| crystal | case | theory | Wiberg bond order from Rh to the ligand's O | lowest Wiberg bond order from Rh to water | highest Wiberg bond order from Rh to water |
|---|---|---|---|---|---|
| aqueous [Rh(NO3)(H2O)5]²⁺ ion | octahedral, singlet, ligand bound by 1 O; ligand, in any protonation state: nitrate | ωB97M-V/SMD//B3LYP-D4 with no outer waters | 0.43 | 0.34 | 0.38 |